DFT results

MS2 run on Li₂HfN₂ (P3̄m1) finished: lowest optical phonon at the zone centre (negative if imaginary) = 190.0 cm⁻¹
HSE06@PBE run on HfZr₃Se₆S₂, nanosheet finished: calculated band gap = 1.26 eV
GFN1-xTB (tight binding) run on NbWSe4 (P-6m2), -3.6% biaxial strain in the (0001) plane finished: lowest optical phonon at the zone centre (negative if imaginary) = 19.08 cm⁻¹
PBE+U run on BaEuCuSi₃ (Fddd) finished: largest spin moment on one atom = 6.730 μB
rev-vdW-DF2 run on W₂SeTe₃ (P3m1) finished: volume = 24.2 Å³/atom
PET-MAD-S 1.6+D3(BJ) (machine-learned potential) run on barium yttrium niobate (Fm3̄m), +1% biaxial strain in the (111) plane finished: energy relative to the unstrained cell = 2.268 meV/atom, mean in-plane stress, positive in tension = 2.423 GPa
PET-OMat-S (machine-learned potential) run on TiAlB₄ (Pmmm) finished: formation energy = -0.51 eV/atom
GGA-PBEsol run on Sb2Ti2O7 (Fd-3m) finished: hole mass (harmonic mean over directions) = 1.504 m_e, shear modulus (Hill average) = 77.92 GPa, Young's modulus (Hill average) = 204.8 GPa, elastic constant C11 = 306.6 GPa, elastic constant C12 = 121.8 GPa